Pr₅GeSi₂ (space group I4/mcm) was studied in r2SCAN, where its incompressibility equals 58 GPa.

CrRh4CuGa2 (space group P4/mmm) was studied in r2SCAN, where its incompressibility equals 214 GPa.

Within r2SCAN, VFeB₃ (space group Cmcm) is found to have an incompressibility of 276 GPa.

Within r2SCAN, Rb₂SnO₂ (space group P2₁2₁2₁) is found to have an incompressibility of 20 GPa.

Experimentally, ErH3 (hexagonal (hcp metal sublattice), P-3c1) has a bulk modulus of 70 GPa (pressure derivative fixed at 4, equation of state fit). γ-ErH₃ was studied in r2SCAN, where its incompressibility equals 88 GPa.

PdPt4Au (space group P4/mmm) was studied in r2SCAN, where its incompressibility equals 230 GPa.

Within r2SCAN, Zr₂FeCo (space group Fm3̄m) is found to have an incompressibility of 132 GPa.

Within r²SCAN+rVV10, La₄Bi₂PN₂ (space group C2/m) is found to have an incompressibility of 38 GPa.

CaSc₂O₄ (space group Pnma) was studied in r2SCAN, where its incompressibility equals 158 GPa.

Within r2SCAN, KTlMg2F6 (space group P4/mmm) is found to have an incompressibility of 79 GPa.

MgHf₂O₅ (space group Cmcm) was studied in r2SCAN, where its incompressibility equals 161 GPa.

orthorhombic CaBi₄Ti₄O₁₅ was studied in r2SCAN, where its incompressibility equals 93 GPa.

CuAlGeS₄ (space group I4̄) was studied in r2SCAN, where its incompressibility equals 53 GPa.

KV(HPO₃)₂ (space group Cmc2₁) was studied in r²SCAN+U, where its incompressibility equals 55 GPa.

Sr₂NiRuZn₆ (space group R3̄m) was studied in r2SCAN, where its incompressibility equals 68 GPa.

Y₃RhZn₂ (space group Cmmm) was studied in r2SCAN, where its incompressibility equals 78 GPa.

Within r2SCAN, Zr₂Pd₃Zn (space group P4mm) is found to have an incompressibility of 150 GPa.

Within r2SCAN, Ca₈N₄S (space group F4̄3m) is found to have an incompressibility of 54 GPa.

Tm₂Pd₂In (space group P4/mbm) was studied in r2SCAN, where its incompressibility equals 99 GPa.

HfZn2Al3 (space group Cmmm) was studied in r2SCAN, where its incompressibility equals 105 GPa.

Within r2SCAN, TiTe (space group I4₁md) is found to have an incompressibility of 96 GPa.

Ti₄Ir₂Pd₃ (space group C2/m) was studied in r2SCAN, where its incompressibility equals 193 GPa.

Within r2SCAN, SrPdF₆ (space group R3̄m) is found to have an incompressibility of 65 GPa.

Sr₂Zn₃As₂O₂ (space group I4/mmm) was studied in r2SCAN, where its incompressibility equals 75 GPa.